First-principles data

## Sr4Mg3Al (P4/mmm), neutral Mg vacancy (14-fold site), 32-atom supercell, referenced to the pure elements
HSE06 results
remark: doubtful: it includes the strain energy of another functional's geometry
energy of formation: 0.58 eV

## ordered Ga0.75Al0.25As0.125Sb0.875 (P3m1), neutral Ga vacancy (site 5 of 6), 48-atom supercell, referenced to the pure elements
PBEsol results
energy of formation: 2.15 eV

## RhCo2Ni3Al6 (Amm2), neutral Co antisite on the Al site (next to 6 Al, 4 Co, 2 Ni and 2 Rh), 24-atom supercell, referenced to the pure elements
PBEsol results
energy of formation: 1.93 eV

## TaNb4Ge3 (C2/c), neutral Ta-on-Nb antisite, 32-atom cell, from the pure elements
PET-MAD-S 1.6 (machine-learned potential) results
energy of formation: 0.25 eV